HfO2 (polar orthorhombic, No. 29) doped with Ca and Mo on 6.25% and 6.25% of the cation sites respectively (stress-free, one quasi-random Hf28Ca2Mo2O64 cell) was studied in LDA (remark: not checked against measurements), where its mean optical permittivity equals 5.44.
gaseous ReOF4 (name: tetrafluorooxorhenium) was studied in ωB97M-V//ωB97X-D3(BJ) (remark: not checked against measurements), where its vertical ionization energy equals 11.07 eV, its adiabatic ionization energy equals 10.65 eV, its vertical electron affinity equals 2.52 eV, its adiabatic electron affinity equals 2.94 eV and its anion vertical detachment energy equals 3.47 eV.
The reaction NH3(g) → N(surface) + 3/2 H2(g) on N-covered Ru(0001) at a coverage of 11.9 N atoms/nm², starting from the clean surface (0.76 nm² cell) was studied in r²SCAN+rVV10 (remark: this method missed its lab check; a rebuilt layer, which a real surface needn't reach), where its mean reaction energy (from zero up to this coverage) equals 0.61 eV.
Within r²SCAN, calcium- and hafnium-codoped wurtzite GaN, with 8.33% and 8.33% of cation sites occupied, respectively (stress-free, one quasi-random Ga40Ca4Hf4N48 cell) (remark: the same calculation in r2SCAN+rVV10 missed its lab check) is found to have an optical permittivity perpendicular to c of 5.63 and an optical permittivity along c of 5.80.
Within HSE06+rVV10 on r²SCAN+rVV10 geometries, one Ru atom adsorbed on free-standing monolayer graphene with a pentagon-heptagon grain boundary of tilt angle 21.8° (remark: the same calculation in r2SCAN+rVV10 missed its lab check) is found to have a binding energy (at its deepest site, against the free atom, positive if bound) of 1.62 eV, an energy relative to the free atom (at the transition state for passing through) of 3.99 eV, an energy relative to an adatom on the pristine sheet (at its deepest site) of -0.26 eV and an energy relative to an adatom on the pristine sheet (at the transition state for passing through) of 5.35 eV.
Within HSE06 on r²SCAN geometries, an O atom (bonded to 2 In and 2 Zn; 3.11 Å from the defect) at an O vacancy holding one H (charge -1; as H on metal; the missing O was bonded to 1 In and 2 Zn; nearest metals Zn at 1.9 Å, In at 2.2 Å, Zn at 2.4 Å, Ga at 3.0 Å and Zn at 3.5 Å) in InGaZnO4 in the amorphous phase (remark: such values missed their lab check; a learned potential made the glass; metals trap two of the electrons, and in HSE06 such forms are almost never as stable as charge +1) is found to have a quadrupole coupling C_Q of ¹⁷O of 3.58 MHz.
Within transition-state theory on r²SCAN+rVV10, the reaction [C4H9S]* + Hf(MeCp)2Me(OMe) → Me* + [C4H9S]Hf(MeCp)2(OMe) (Hf(MeCp)2Me(OMe) = methoxo(methyl)bis(methylcyclopentadienyl)hafnium) at a full inhibitor layer of butanethiol (bound by BuSH + OH* → C4H9S* + H2O; 3.3 per nm²) on OH-terminated amorphous HfO2 (6.7 OH nm⁻²) (1.19 nm² cell, gas at 10 Pa) (remark: not checked against measurements; one patch of a glass that a learned potential made; with estimated vibrations) is found to have a log10 of the net rate per site in s⁻¹, ignoring competing reactions (150 °C) of -12.9, a log10 of the net rate per site in s⁻¹, ignoring competing reactions (250 °C) of -11.3 and a log10 of the net rate per site in s⁻¹, ignoring competing reactions (350 °C) of -10.2.
Within PBE0-D3(BJ)//ωB97X-D3(BJ), the gas-phase ion-pair formation e⁻ + ZrCl3(StBu) → ZrCl3⁻ + StBu⁺ (rearranged) + e⁻ (remark: not checked against measurements; a ground state's spin is unsure) is found to have a thermochemical threshold energy at 0 K of 8.63 eV.
Within RPBE//rev-vdW-DF2, the reaction BH2N(CH3)2* → BHN(CH3)2* + H* on Mo(111) (remark: not checked against measurements) is found to have a reaction energy (each species adsorbed separately) of -0.29 eV.
Within r²SCAN, Sb replacing As in GaAs (gallium(III) arsenide) is found to have a Bader charge of the Sb atom (defect charge 0) of -0.42 e.
the reaction MoH2Cp2* → MoHCp2* + H* on Si-terminated Mo3Si(110) was studied in RPBE//rev-vdW-DF2 (remark: this method puts whole depositions too far uphill), where its reaction energy (each species adsorbed separately) equals -0.06 eV.
Within r²SCAN on HSE06 geometries, an interstitial Mn atom in Si (silicon) (charge 0, spin 3/2, about C3v symmetry, nucleus: Si with 4 Si at 2.36 to 2.42 Å and 1 Mn at 2.70 Å, 2.7 Å from the atom with the most spin, mean of 3 alike) (remark: the isotropic part lacks core polarization) is found to have an isotropic ²⁹Si hyperfine coupling a of -2.61 MHz and an axial ²⁹Si hyperfine coupling b (A∥ = a + 2b) of -1.78 MHz.
the aqueous cleavage of the W-O bond of WO2(OH)-OWO2OH (a cluster model of WO3) by acid hydrolysis with H3O⁺ (3 further explicit waters, etchant at 1 mol/L, hydrolysis) was studied in ωB97M-V/C-PCM//B3LYP-D4 (remark: this method missed its lab check; the change with temperature is unreliable; probably too high, as the hydronium must stay beside the bond; the metal has fewer neighbors than in many solids, so may react far more easily than its film; the metal may hold too few waters; ωB97M-V's barriers on metals are below measured ones; forms with a further bridge, which can be much lower, were left out), where its log10 of the Eyring rate per bond in s⁻¹ (80 °C, 1 mol/L of etchant) equals 2.5 and its log10 of the Eyring rate per bond in s⁻¹ (160 °C, 1 mol/L of etchant) equals 2.4.
A surface Ir atom (bonded to O and 9 Ir, and to Ru of the adsorbate; 1.1 Å below the adsorbate-free surface's top heavy atom; one of 3 alike) beside the adsorbed product of the step RuCp2 → Ru(C5H5)* + C5H5* on Ir(111), with a quarter layer of O in fcc hollows (2×2) (coverage 0.98 per nm²) was studied in r²SCAN on r²SCAN+rVV10 geometries (remark: the product may have lower forms), where its Bader charge of Ir (ground state) equals 0.18 e, its Bader charge of Ir (with the core hole, counting its charge) equals 0.01 e and its range of the initial-state Ir 4f7/2 shifts over the like atoms (highest less lowest) equals 0.16 eV.
Within LAK on r²SCAN geometries, an O atom (bonded to 3 In; 3.27 Å from the defect) at interstitial H (charge -1; as a hydroxyl; nearest metals In at 2.7 Å, In at 2.7 Å, In at 2.7 Å, Ga at 2.8 Å and In at 3.2 Å) in amorphous In-Ga oxide (In:Ga = 3:1) (remark: such values missed their lab check; a learned potential made the glass; metals trap two of the electrons, and in HSE06 such forms are almost never as stable as charge +1; includes a lasting rearrangement of the glass) is found to have a quadrupole coupling C_Q of ¹⁷O of -1.99 MHz.
Within DD-RSH-CAM, Bi replacing Ga in α-gallia (remark: a further charge may be stable) is found to have a highest stable charge of 2 e and a lowest stable charge of 0.00 e.